{"compound": "an isolated pair of neutral Rb and Zr atoms", "system": "lowest electronic state found, classical scattering by the repulsive part of the potential, Zr striking Rb at rest, by laboratory energy", "method": "scalar-relativistic r2SCAN", "remark": "not checked against measurements", "stopping cross section due to elastic nuclear collisions at 207 eV [eV Å²]": 527, "stopping cross section due to elastic nuclear collisions at 620 eV [eV Å²]": 962, "stopping cross section due to elastic nuclear collisions at 2067 eV [eV Å²]": 1660, "stopping cross section due to elastic nuclear collisions at 6202 eV [eV Å²]": 2600}
{"compound": "Ni5Al3", "space_group": "No. 65", "system": "point defect Al_Ni, the 4e Ni site, with the a axis shorter than b", "method": "PBEsol + defect scattering theory", "remark": "not checked against measurements", "orientationally averaged specific residual resistivity (dilute limit) [μΩ cm per at.%]": 19.3}
{"compound": "Sc substituting for Ga paired with O substituting for N at the 180° domain wall on (10-10) in wurtzite GaN", "system": "the zigzag inversion boundary IDB*, charge +1, defect at (0.333, 0.667, 0) and (0.333, 0.667, -0.5) of the non-polar parent's cell, one defect per 99 Å² of wall, wall moving held flat", "method": "r2SCAN on r2SCAN+rVV10 geometries", "remark": "not checked against measurements", "ΔE‡ for motion of the undefected domain wall, same area of wall [eV]": 3.418}
{"compound": "tungsten disilicide", "space_group": "No. 139", "system": "vacancy-mediated W self-diffusion, self-diffusion", "method": "r²SCAN", "remark": "a structure wasn't relaxed in its final electronic state", "ΔV_rel (ground state) [Å³]": -2.7, "saddle-point relaxation volume [Å³]": 8.6}